Formula & Symmetry & Functional & Result \\
\hline
BaYAuSe3 & Pnma, no. 62 & r2SCAN+rVV10 & mean Bader basin volume V_Bader of Ba 26.5 Å³; mean Bader basin volume V_Bader of Y 14.9 Å³; mean Bader basin volume V_Bader of Au 22.6 Å³; mean Bader basin volume V_Bader of Se 32.6 Å³ \\
CeTa3O9 & C2/m, no. 12 & r2SCAN+U & nearest-neighbour bond length d(Ta–O) 1.92 angstrom; nearest-neighbour bond length d(Ce–O) 2.45 angstrom \\